Cs2PtF4Cl2 [I4/mmm], (100) surface, 10.4 Å film by DFT-PBEsol → computed Eg 1.9 eV
tetragonal MnFe2F8 (110) [I-42m, No. 121], 10.0 Å film by PBEsol+DMFT (remark: not the ground state) → computed Eg 6.0 eV
monoclinic Rb2HOBr (100) [P21/m, No. 11], 13.1 Å film by PBEsol+D3(BJ) → computed Eg 3.1 eV
monoclinic ordered RbCl0.8I0.2 (100) [C2/m, No. 12], 6.8 Å film by DFT-HSE06 → computed Eg 4.2 eV
monoclinic ZnPb2Sn2Te5 [Cm, No. 8] by DFT-r2SCAN (remark: doubtful: a reported test of magnetic order or of stability may not show what is said of it) → computed Eg 0.7 eV
orthorhombic Cu6SbAsSe8 [Amm2, No. 38] by DFT-HSE06 → computed Eg 0.0 eV
tetragonal SrCuPtGe2 (100) [I-4m2, No. 119], 6.4 Å film by r2SCAN+SOC → computed Eg 0.0 eV
MnPt2Ni9, (0001) thin film, about 12 Å thick ({111} on the underlying cubic axes), with Fe for the outermost Ni by HISS → computed Eg 0.0 eV